When Bi3Na4Rb8As (space group Imm2, orthorhombic) is calculated with PBEsol, the calculated band gap is 0.00 eV.
We ran HSE06 on the (0 0 1) surface of Ag5Pd2 (space group C2/c, monoclinic) (11.0 Å slab) and found that its calculated band gap is 0.00 eV.
When CdS (space group R3m) is calculated with N12-SX, the calculated band gap is 2.27 eV. Experiment gives CdS (P63mc) a band gap of 2.4 eV (295 K).
We ran HSEsol on Cd3ZnPt2Pd6 (space group I4mm, tetragonal) and found that its calculated band gap is 0.00 eV.